DFT results

crystal; space group; system; theory; result
C2 Hf3 N2 Ta1; #123; on the lattice of Hf3ZrC2N2; LDA; N(E) within ~0.2 eV of E_F 0.294 states/eV per atom
D022 MoNi3; I4/mmm; -; BLYP; "N(E) within ~0.2 eV of E_F 0.767 states/eV per atom; average Fermi velocity 3.107 10⁵ m/s"
Ag1 Ba2 Br6 Na1; #146; -; r2SCAN+SOC; atomic volume 34.8 Å3/atom
Cu6TaVSe8; P-4m2; -; PBEsol; "lowest zone-center optical phonon frequency (negative if imaginary) 38.36 cm^-1; average κ_L at 300 K 5.713 W/(m·K); lattice contribution to the thermal conductivity normal to the c axis at 300 K 5.738 W/(m·K); c-axis phonon thermal conductivity κ_ph at T = 300 K 5.663 W/(m·K); directionally averaged lattice thermal conductivity at 300 K without isotope scattering 5.777 W/(m·K)"